Relaxed structures from a DFT study of Hf on Al's site near the interface of amorphous HfO2 on amorphous Al2O3

They can include metastable forms and reference structures, such as a clean host or a free molecule. Learned potentials proposed many of the starting structures, and made any amorphous part.

A periodic cell (Al51Hf41O158, charge +1), relaxed in r2SCAN:
250
Lattice="11 0 0 0 11 0 0 0 23.3476" pbc="T T T"
Al 3.333 7.157 0.037
O 0.781 4.505 0.168
Hf 0.068 6.537 0.296
Hf 4.716 2.247 0.447
Hf 1.237 9.497 0.355
O 2.459 0.162 0.542
O 9.695 3.08 0.537
O 3.765 5.448 0.545
O 7.184 7.301 0.512
Hf 8.197 1.845 0.845
Hf 4.544 9.972 1.008
Hf 8.103 8.951 1.123
O 1.779 7.605 1.174
O 10.075 8.215 1.185
O 4.455 7.813 1.342
O 8.621 10.988 1.492
O 7.473 5.004 1.576
O 1.017 1.932 1.681
O 6.341 9.815 1.833
O 5.065 3.728 1.946
Hf 5.353 5.782 1.869
O 4.445 1.107 2.02
O 10.186 5.612 2.012
Hf 0.087 3.752 2.17
O 0.894 9.883 2.346
O 7.077 1.769 2.633
O 3.444 9.914 2.679
Hf 2.36 0.712 2.764
O 1.658 4.425 3.043
Hf 2.905 7.98 3.097
Hf 10.666 8.384 3.175
O 8.461 9.053 3.198
Hf 8.443 5.272 3.332
O 3.915 6.265 3.34
Hf 7.379 10.898 3.401
O 9.542 3.474 3.53
O 6.61 6.479 3.467
Hf 5.295 2.62 3.665
O 1.164 7.202 3.703
O 3.479 1.832 4.126
O 9.432 6.968 4.168
O 7.078 3.968 4.324
O 1.261 0.859 4.437
O 8.967 0.559 4.492
O 4.514 4.219 4.602
Hf 2.612 5.134 4.614
Hf 7.465 7.925 4.736
O 6.365 9.747 4.758
Hf 8.385 2.512 5.039
O 3.211 8.478 4.992
O 10.782 9.175 5.005
O 6.448 1.541 5.136
Hf 10.767 0.129 5.488
O 1.881 3.506 5.557
Hf 5.724 5.541 5.629
O 7.755 6.03 5.714
O 5.752 7.566 5.861
O 1.357 6.055 6.049
Hf 4.637 9.273 6.036
O 4.165 0.25 6.062
Hf 2.625 1.632 6.093
O 10.07 5.093 6.1
Hf 10.554 7.184 6.074
O 10.281 2.097 6.17
O 8.586 8.591 6.221
O 3.831 5.788 6.525
O 1.414 0.034 6.831
O 8.095 3.187 6.886
O 4.315 2.81 6.954
Hf 0.635 4.147 7.016
Hf 5.635 1.24 7.172
O 0.93 8.207 7.32
O 9.893 10.634 7.398
O 7.714 0.837 7.48
O 6.29 5.016 7.51
Hf 8.431 5.118 7.464
Hf 7.915 9.847 7.546
Hf 2.575 6.946 7.665
O 5.87 10.124 7.684
O 1.588 2.446 7.822
O 9.607 6.919 7.834
O 3.698 8.698 7.853
Hf 9.409 1.811 8.061
Hf 0.637 9.938 8.347
O 10.055 3.823 8.398
O 1.466 5.37 8.423
O 3.847 0.807 8.644
Hf 4.827 4.076 8.552
O 5.965 2.402 8.875
O 10.973 0.836 9.346
O 4.076 5.931 9.28
O 8.386 9.253 9.333
Hf 4.263 9.954 9.421
O 8.362 5.497 9.513
Hf 2.184 1.673 9.592
O 3.158 3.535 9.671
O 2.106 10.356 9.741
Hf 9.432 7.34 9.834
O 10.984 8.697 9.905
O 8.824 2.207 9.96
O 2.234 7.333 9.983
O 5.764 8.473 10.01
Hf 2.156 5.243 10.307
O 5.836 10.977 10.401
O 0.743 3.803 10.537
Hf 9.545 4.072 10.493
O 5.583 4.033 10.74
Hf 5.558 1.941 10.816
Hf 4.491 7.165 10.86
O 10.521 6.064 10.988
Hf 7.239 9.62 11.009
Hf 10.153 0.853 11.249
O 3.684 1.513 11.219
Hf 1.502 8.92 11.346
O 3.631 8.997 11.26
O 8.354 7.86 11.438
O 1.236 1.472 11.562
O 8.209 0.307 11.722
O 8.206 4.466 12.022
Al 6.47 4.782 12.019
O 3.207 5.947 12.047
O 6.099 6.529 12.025
O 10.103 2.699 12.094
O 10.917 10.123 12.079
Al 0.807 3.187 12.2
O 6.423 2.13 12.645
Al 2.693 1.258 12.687
Al 10.719 6.29 12.748
O 1.093 7.464 12.836
Al 7.486 7.339 12.933
O 6.893 9.108 12.95
O 0.572 4.772 13.084
O 2.087 10.473 13.105
Al 8.088 1.389 13.261
O 2.197 2.94 13.323
O 9.045 6.355 13.542
Al 2.698 6.637 13.638
O 4.166 0.732 13.665
O 9.755 0.731 13.673
O 6.529 4.635 13.823
Al 0.281 10.682 13.824
Al 8.325 4.571 13.932
O 3.499 8.215 14.005
Al 5.589 1.609 14.148
Al 3.53 10.045 14.118
O 8.586 2.842 14.268
O 6.998 0.546 14.475
Al 1.467 4.061 14.638
O 4.331 5.953 14.639
Al 6.899 9.787 14.566
O 6.765 7.321 14.721
O 0.816 1.212 14.824
Al 10.16 2.118 14.881
O 1.874 5.812 15.047
Al 4.941 7.614 14.969
O 5.204 9.588 15.049
Al 5.387 4.67 15.14
O 10.815 9.645 15.186
O 10.792 3.793 15.329
O 5.205 2.863 15.367
O 8.21 9.214 15.609
O 2.894 10.714 15.669
O 8.38 5.217 15.776
Al 8.215 7.309 15.863
Al 2.124 1.312 15.998
O 2.342 3.162 15.969
O 9.987 7.076 16.168
O 9.62 1.218 16.312
Al 9.343 10.418 16.343
Al 10.175 5.141 16.406
Al 0.068 8.451 16.459
O 4.551 7.819 16.707
Al 2.09 6.153 16.784
O 5.869 4.942 16.889
Hf 4.344 10.062 16.972
Al 5.493 2.421 17.107
O 1.629 7.863 17.137
O 5.278 0.728 17.159
Al 7.646 4.629 17.336
O 7.218 2.826 17.361
O 0.614 5.466 17.371
O 7.476 7.203 17.538
Al 8.51 1.653 17.579
O 10.386 9.688 17.616
O 2.506 1.476 17.711
O 8.065 10.953 17.666
Al 2.543 3.337 17.752
O 3.198 5.208 17.778
O 9.505 4.3 17.88
Al 5.789 7.657 17.921
O 2.796 9.999 18.277
O 4.381 3.165 18.357
Al 4.881 4.983 18.427
O 5.733 9.351 18.361
Al 2.02 8.53 18.751
O 1.189 3.552 18.923
Al 7.168 10.171 18.917
O 9.135 2.054 19.147
Al 0.147 5.069 19.07
O 7.624 5.11 19.084
O 5.308 6.566 19.171
Al 10.69 10.367 19.241
Al 2.647 0.494 19.289
Al 8.122 6.898 19.317
O 9.838 6.665 19.524
O 0.838 0.643 19.565
Al 8.83 3.826 19.586
O 7.955 8.782 19.657
O 0.6 8.937 19.709
O 1.205 6.271 19.927
O 3.079 7.926 19.977
O 6.795 0.436 20.149
Al 0.977 2.338 20.202
O 5.356 4.407 20.238
O 2.74 1.999 20.273
Al 3.98 3.198 20.409
O 9.474 10.817 20.41
O 10.317 4.167 20.534
Al 0.022 7.489 20.518
O 3.829 10.65 20.514
Al 8.325 1.318 20.587
Al 2.742 6.311 20.816
O 7.879 3.067 20.902
Al 5.737 6.049 20.978
O 7.299 6.906 21.001
O 3.003 4.526 21.136
Al 4.032 8.891 21.142
Al 5.338 0.29 21.254
Al 7.326 8.626 21.324
O 5.091 2.219 21.406
O 5.737 9.345 21.486
Al 6.4 3.465 21.662
O 4.36 6.949 21.723
O 0.503 2.412 21.93
O 0.065 8.051 22.199
Al 9.584 10.645 22.159
O 8.544 1.04 22.348
Al 10.398 3.863 22.377
O 6.386 5.072 22.415
O 1.96 6.347 22.436
O 8.448 9.33 22.481
O 9.47 5.523 22.708
O 3.167 8.965 22.78
Al 2.527 4.558 22.919
O 0.134 10.946 22.883
O 5.198 0.352 23.03
O 2.86 2.791 23.23
Al 1.38 1.547 23.291
O 6.637 2.695 23.307
Al 7.79 5.729 23.308

A periodic cell (Al51Hf41O158, net moment 1 μB), relaxed in r2SCAN:
250
Lattice="11 0 0 0 11 0 0 0 23.3476" pbc="T T T"
Al 3.348 7.131 0.04
O 0.773 4.508 0.161
Hf 0.05 6.54 0.252
Hf 4.743 2.211 0.426
Hf 1.375 9.441 0.44
O 9.706 3.108 0.572
O 3.729 5.43 0.59
O 2.557 0.166 0.675
Hf 8.248 1.838 0.851
Hf 8.152 9.041 1.091
Hf 4.463 9.945 1.085
O 1.758 7.49 1.177
O 10.111 8.253 1.191
O 4.472 7.797 1.351
O 7.384 5.364 1.529
O 8.687 10.999 1.515
O 1.029 1.929 1.715
O 6.368 9.82 1.825
O 5.12 3.71 1.893
O 10.161 5.634 2.007
O 4.516 1.194 2.086
Hf 5.166 5.731 2.058
Hf 0.092 3.765 2.159
O 1.074 9.723 2.488
O 7.143 1.796 2.661
Hf 2.458 0.758 2.838
O 1.663 4.44 3.03
Hf 2.782 8.178 3.042
O 3.659 10.056 2.969
Hf 10.639 8.314 3.19
O 8.442 9.044 3.2
Hf 8.414 5.316 3.272
O 3.769 6.426 3.376
Hf 7.352 10.895 3.397
O 9.527 3.512 3.501
O 6.528 6.492 3.566
Hf 5.312 2.665 3.653
O 1.123 7.143 3.748
O 3.483 1.948 4.164
O 9.37 6.957 4.183
O 7.087 3.998 4.282
O 4.527 4.381 4.428
O 8.956 0.56 4.492
O 1.277 0.887 4.462
Hf 2.515 5.292 4.579
Hf 7.423 7.953 4.756
O 6.354 9.784 4.787
Hf 8.386 2.529 4.995
O 3.09 8.496 5.044
O 10.748 9.172 5.004
O 6.429 1.581 5.134
Hf 10.761 0.133 5.48
O 1.871 3.595 5.561
Hf 5.681 5.604 5.637
O 7.704 6.088 5.783
O 5.695 7.622 5.888
Hf 4.55 9.316 5.992
O 4.12 0.303 6.064
Hf 2.593 1.708 6.096
O 10.269 2.109 6.149
O 10.037 5.121 6.106
O 1.304 6.106 6.095
Hf 10.504 7.22 6.099
O 8.565 8.608 6.237
O 3.789 5.802 6.526
O 1.389 0.071 6.849
O 4.306 2.865 6.917
O 8.082 3.201 6.855
Hf 0.616 4.194 7.015
Hf 5.614 1.272 7.147
O 0.884 8.238 7.344
O 9.863 10.658 7.391
O 7.683 0.856 7.479
O 6.259 5.032 7.522
Hf 8.394 5.127 7.468
Hf 7.868 9.868 7.545
Hf 2.545 6.985 7.663
O 5.823 10.162 7.681
O 1.573 2.492 7.824
O 3.659 8.738 7.849
O 9.576 6.929 7.854
Hf 9.383 1.829 8.036
O 10.036 3.831 8.394
O 1.444 5.403 8.44
Hf 0.613 9.973 8.352
Hf 4.796 4.102 8.537
O 3.823 0.85 8.653
O 5.936 2.428 8.857
O 10.959 0.862 9.342
O 4.051 5.956 9.28
O 8.365 9.268 9.327
Hf 4.246 9.986 9.405
O 8.348 5.501 9.525
Hf 2.157 1.702 9.596
O 3.144 3.557 9.683
O 2.09 10.376 9.747
Hf 9.43 7.349 9.84
O 8.799 2.209 9.944
O 10.967 8.716 9.915
O 2.22 7.356 10
O 5.746 8.489 9.998
Hf 2.132 5.259 10.315
O 5.827 10.995 10.399
O 0.74 3.786 10.531
Hf 9.533 4.066 10.478
O 5.57 4.048 10.736
Hf 5.53 1.961 10.796
Hf 4.474 7.185 10.857
O 10.534 6.063 10.977
Hf 7.219 9.625 11.003
Hf 10.142 0.846 11.243
O 3.662 1.527 11.224
Hf 1.496 8.93 11.347
O 3.625 9.02 11.261
O 8.347 7.868 11.437
O 1.218 1.46 11.568
O 8.205 0.301 11.718
O 8.201 4.466 12.013
Al 6.468 4.797 12.004
O 3.205 5.949 12.047
O 6.093 6.543 12.018
O 10.083 2.694 12.076
O 10.907 10.12 12.084
Al 0.789 3.176 12.198
O 6.413 2.121 12.624
Al 2.679 1.241 12.687
Al 10.722 6.284 12.742
O 1.092 7.459 12.838
Al 7.485 7.34 12.931
O 6.888 9.106 12.947
O 0.567 4.761 13.077
O 2.076 10.464 13.118
Al 8.084 1.39 13.248
O 2.172 2.913 13.33
O 9.047 6.351 13.528
Al 2.699 6.627 13.639
O 4.156 0.715 13.659
O 9.756 0.735 13.661
O 6.529 4.638 13.806
Al 0.268 10.669 13.831
Al 8.325 4.566 13.917
O 3.499 8.204 14.01
Al 5.581 1.595 14.126
Al 3.526 10.032 14.127
O 8.58 2.837 14.262
O 6.994 0.541 14.457
Al 1.464 4.031 14.641
O 4.334 5.949 14.642
Al 6.902 9.786 14.562
O 6.774 7.307 14.716
O 0.797 1.175 14.865
Al 10.142 2.09 14.899
O 1.879 5.782 15.037
Al 4.952 7.608 14.971
O 5.211 9.572 15.041
Al 5.391 4.661 15.125
O 10.809 9.608 15.175
O 5.199 2.856 15.332
O 10.79 3.764 15.318
O 8.205 9.201 15.607
O 2.908 10.681 15.685
O 8.388 5.206 15.761
Al 8.219 7.294 15.87
Al 2.128 1.272 16.013
O 2.339 3.123 15.969
O 9.997 7.057 16.162
O 9.561 1.168 16.303
Al 10.182 5.117 16.398
Al 0.091 8.424 16.447
Al 9.335 10.372 16.377
O 4.591 7.818 16.713
Al 2.101 6.118 16.776
O 5.892 4.911 16.861
Hf 4.387 10.037 16.986
O 5.315 0.706 17.093
Al 5.497 2.399 17.067
O 1.653 7.832 17.124
O 7.221 2.776 17.328
Al 7.666 4.565 17.305
O 0.627 5.426 17.353
O 7.498 7.223 17.55
Al 8.476 1.578 17.603
O 10.428 9.661 17.611
O 2.533 1.439 17.718
Al 2.567 3.301 17.748
O 9.52 4.247 17.845
O 3.216 5.173 17.752
O 8.094 10.867 17.752
Al 5.812 7.649 17.945
O 4.397 3.128 18.31
O 2.831 9.969 18.28
Al 4.9 4.94 18.399
O 5.78 9.34 18.4
Al 2.056 8.494 18.743
O 1.218 3.52 18.925
O 7.636 5.068 19.027
O 9.139 2.036 19.133
Al 0.167 5.034 19.057
O 5.302 6.523 19.146
Al 7.237 10.076 19.058
Al 10.736 10.342 19.236
Al 2.691 0.46 19.305
Al 8.148 6.867 19.314
O 9.871 6.595 19.455
O 0.886 0.613 19.575
Al 8.843 3.805 19.562
O 0.631 8.898 19.694
O 8.026 8.704 19.804
O 1.238 6.24 19.894
O 3.121 7.892 19.959
O 6.849 0.416 20.211
Al 1.012 2.313 20.22
O 5.363 4.354 20.189
O 2.775 1.97 20.28
Al 4.003 3.169 20.438
O 9.546 10.834 20.402
O 10.331 4.138 20.516
Al 0.025 7.442 20.468
O 3.88 10.617 20.514
Al 8.376 1.309 20.601
Al 2.762 6.288 20.809
O 7.896 3.058 20.886
Al 5.729 5.989 20.934
O 7.316 6.771 20.937
O 3.026 4.499 21.149
Al 4.091 8.841 21.133
Al 5.392 0.205 21.294
O 5.113 2.194 21.441
O 5.798 9.288 21.465
Al 7.387 8.451 21.572
Al 6.429 3.427 21.67
O 4.381 6.903 21.715
O 0.531 2.411 21.946
O 10.984 7.963 22.142
Al 9.742 10.705 22.15
O 8.724 1.125 22.35
Al 10.389 3.85 22.372
O 6.343 5.029 22.391
O 1.975 6.334 22.413
O 8.534 9.503 22.489
O 9.437 5.479 22.693
O 3.179 8.922 22.729
Al 2.521 4.541 22.925
O 0.295 10.96 22.915
O 5.19 0.299 23.062
O 2.874 2.774 23.247
Al 7.731 5.829 23.172
Al 1.404 1.515 23.332
O 6.685 2.659 23.314
O 7.322 7.556 23.327

A periodic cell (Al51Hf41O158, net moment 1 μB), relaxed in r2SCAN:
250
Lattice="11 0 0 0 11 0 0 0 23.3476" pbc="T T T"
Al 3.361 7.131 0.088
O 0.767 4.508 0.165
Hf 0.043 6.541 0.256
Hf 4.748 2.178 0.405
Hf 1.377 9.446 0.445
O 9.705 3.105 0.574
O 2.557 0.176 0.683
O 3.719 5.432 0.66
Hf 8.254 1.827 0.841
Hf 8.138 9.032 1.084
Hf 4.46 9.947 1.113
O 1.73 7.503 1.202
O 10.09 8.245 1.19
O 4.436 7.827 1.41
O 8.688 10.989 1.51
O 7.367 5.34 1.556
O 1.02 1.933 1.717
O 6.368 9.818 1.837
O 5.145 3.646 1.853
O 10.151 5.635 2.017
O 4.536 1.169 2.084
Hf 0.083 3.766 2.157
Hf 5.1 5.638 2.203
O 1.048 9.732 2.493
O 7.156 1.79 2.655
Hf 2.465 0.79 2.839
O 1.661 4.45 3.01
O 3.641 10.085 2.999
Hf 2.746 8.23 3.057
Hf 10.618 8.312 3.186
O 8.441 9.042 3.201
Hf 8.41 5.312 3.28
O 3.715 6.505 3.426
Hf 7.364 10.892 3.398
O 9.53 3.512 3.509
Hf 5.338 2.642 3.628
O 6.521 6.494 3.583
O 1.098 7.137 3.772
O 3.495 1.992 4.153
O 4.578 4.475 4.229
O 9.355 6.961 4.191
O 7.089 3.988 4.29
O 8.97 0.562 4.491
O 1.293 0.907 4.468
Hf 2.457 5.35 4.56
Hf 7.413 7.959 4.757
O 6.351 9.787 4.785
Hf 8.398 2.527 5.001
O 10.739 9.178 5.001
O 6.444 1.568 5.123
O 3.048 8.539 5.074
Hf 10.774 0.135 5.481
O 1.875 3.622 5.553
Hf 5.669 5.615 5.625
O 7.689 6.099 5.793
O 5.675 7.627 5.88
Hf 4.54 9.332 5.987
O 4.123 0.325 6.053
Hf 2.598 1.732 6.089
O 10.024 5.125 6.104
O 1.279 6.118 6.105
Hf 10.489 7.233 6.099
O 10.275 2.116 6.152
O 8.557 8.613 6.239
O 3.768 5.8 6.474
O 1.396 0.083 6.851
O 4.335 2.894 6.879
O 8.079 3.204 6.858
Hf 0.611 4.202 7.011
Hf 5.622 1.281 7.135
O 0.881 8.246 7.345
O 9.867 10.662 7.388
O 7.688 0.86 7.472
O 6.248 5.046 7.517
Hf 8.385 5.132 7.467
Hf 7.868 9.874 7.548
Hf 2.543 6.995 7.649
O 5.822 10.173 7.674
O 1.585 2.506 7.815
O 3.661 8.744 7.849
O 9.571 6.934 7.855
Hf 9.386 1.833 8.037
O 10.038 3.834 8.394
O 1.452 5.409 8.432
Hf 0.618 9.982 8.351
Hf 4.805 4.103 8.539
O 3.825 0.864 8.64
O 5.939 2.429 8.851
O 10.965 0.872 9.338
O 4.057 5.962 9.263
O 8.372 9.276 9.329
Hf 4.25 9.997 9.399
O 8.349 5.503 9.525
Hf 2.16 1.71 9.591
O 3.149 3.562 9.677
O 2.096 10.385 9.745
Hf 9.435 7.354 9.84
O 8.8 2.212 9.944
O 10.972 8.721 9.914
O 2.226 7.361 9.994
O 5.75 8.495 9.99
Hf 2.136 5.264 10.307
O 5.833 0.001 10.392
O 0.748 3.788 10.527
Hf 9.536 4.069 10.476
O 5.577 4.051 10.729
Hf 5.535 1.963 10.794
Hf 4.477 7.191 10.845
O 10.539 6.064 10.974
Hf 7.222 9.627 11.002
Hf 10.146 0.849 11.244
O 3.667 1.529 11.219
Hf 1.502 8.932 11.346
O 3.631 9.025 11.254
O 8.35 7.87 11.434
O 1.224 1.462 11.564
O 8.208 0.303 11.716
O 8.203 4.466 12.009
Al 6.471 4.801 11.999
O 3.211 5.952 12.038
O 6.095 6.546 12.01
O 10.09 2.699 12.073
O 10.911 10.122 12.081
Al 0.796 3.179 12.195
O 6.414 2.12 12.621
Al 2.684 1.24 12.684
Al 10.726 6.284 12.74
O 1.097 7.459 12.834
Al 7.487 7.341 12.928
O 6.89 9.107 12.945
O 0.574 4.763 13.075
O 2.08 10.462 13.114
Al 8.086 1.388 13.247
O 2.177 2.912 13.329
O 9.051 6.35 13.524
Al 2.704 6.623 13.636
O 4.159 0.711 13.655
O 9.761 0.736 13.655
O 6.531 4.638 13.801
Al 0.271 10.667 13.83
Al 8.327 4.565 13.914
O 3.502 8.201 14.006
Al 5.583 1.59 14.123
Al 3.529 10.029 14.126
O 8.583 2.836 14.258
O 6.997 0.538 14.454
Al 1.469 4.027 14.642
O 4.336 5.946 14.634
Al 6.905 9.782 14.562
O 6.776 7.305 14.712
O 0.801 1.172 14.863
Al 10.145 2.089 14.897
O 1.882 5.779 15.038
Al 4.954 7.605 14.967
O 5.213 9.568 15.038
Al 5.393 4.658 15.12
O 10.813 9.603 15.171
O 5.202 2.853 15.326
O 10.793 3.763 15.316
O 8.209 9.196 15.603
O 2.91 10.675 15.685
O 8.39 5.205 15.757
Al 8.221 7.289 15.868
Al 2.129 1.266 16.015
O 2.339 3.116 15.971
O 10 7.053 16.162
O 9.562 1.163 16.296
Al 10.184 5.113 16.4
Al 0.096 8.42 16.447
Al 9.338 10.367 16.375
O 4.592 7.812 16.71
Al 2.1 6.112 16.778
O 5.891 4.907 16.857
Hf 4.391 10.031 16.985
O 5.317 0.7 17.083
Al 5.498 2.394 17.061
O 1.657 7.826 17.131
O 7.222 2.768 17.322
Al 7.665 4.558 17.299
O 0.626 5.424 17.361
O 7.497 7.216 17.547
Al 8.479 1.573 17.598
O 10.433 9.659 17.607
O 2.531 1.431 17.721
O 8.098 10.861 17.747
Al 2.57 3.293 17.75
O 9.517 4.236 17.838
O 3.214 5.165 17.751
Al 5.81 7.638 17.944
O 4.398 3.12 18.299
O 2.839 9.961 18.284
Al 4.897 4.93 18.398
O 5.786 9.332 18.394
Al 2.064 8.487 18.75
O 1.221 3.515 18.931
O 7.634 5.059 19.021
O 9.15 2.025 19.127
Al 0.171 5.029 19.066
O 5.292 6.514 19.145
Al 7.245 10.065 19.054
Al 10.74 10.334 19.234
Al 2.695 0.453 19.31
Al 8.15 6.859 19.308
O 9.874 6.584 19.45
O 0.89 0.604 19.581
Al 8.842 3.795 19.554
O 0.631 8.887 19.69
O 8.042 8.698 19.798
O 1.237 6.225 19.924
O 3.116 7.883 19.979
O 6.854 0.404 20.207
Al 1.01 2.305 20.222
O 5.352 4.346 20.189
O 2.774 1.967 20.283
O 9.55 10.823 20.4
Al 3.994 3.169 20.459
O 10.324 4.132 20.517
Al 0.021 7.435 20.468
O 3.877 10.607 20.522
Al 8.382 1.298 20.594
Al 2.761 6.285 20.842
O 7.889 3.042 20.868
Al 5.726 5.981 20.938
O 7.306 6.769 20.917
O 3.028 4.497 21.185
Al 4.09 8.83 21.151
Al 5.399 0.181 21.289
O 5.108 2.183 21.445
O 5.803 9.274 21.449
Al 7.391 8.437 21.565
Al 6.432 3.414 21.663
O 4.384 6.894 21.738
O 0.531 2.412 21.948
O 10.98 7.955 22.141
Al 9.744 10.695 22.148
O 8.739 1.123 22.342
Al 10.386 3.851 22.372
O 6.353 5.013 22.381
O 1.988 6.337 22.452
O 8.525 9.501 22.487
O 9.425 5.473 22.707
O 3.183 8.92 22.75
O 0.296 10.959 22.915
Al 2.526 4.544 22.963
O 5.199 0.267 23.058
Al 7.714 5.808 23.207
Al 1.399 1.517 23.335
O 6.693 2.632 23.297
O 2.876 2.773 23.264
O 7.326 7.544 23.32
